## Cu substituting for Ni at the coincidence interface of Si-terminated NiSi2(111) with Ti-terminated TiN(111), substituting on the most compressed Ni site, one solute atom per 0.88 nm², matched at 7:12 surface cells, rotated by 10.9°, TiN strained by -2.8% and -2.8%
r²SCAN results
remark: not checked against measurements; an idealized interface, with no sites tried inside the TiN
E_seg vs. substitutional solute in bulk NiSi2 (E_seg < 0: segregation favored): -0.34 eV

## Al replacing Si at the coincidence interface between Si-terminated NiSi2(111) and Si-terminated 3C-SiC(111), one solute atom per 1.13 nm², matched at 9:13 surface cells, rotated by 13.9°, SiC strained by 2.9% and 2.9%
r²SCAN results
remark: not checked against measurements; an idealized interface, with no sites tried inside the SiC
segregation energy at the most stable site, relative to a substitutional site in bulk NiSi2 (negative = favorable segregation): 0.21 eV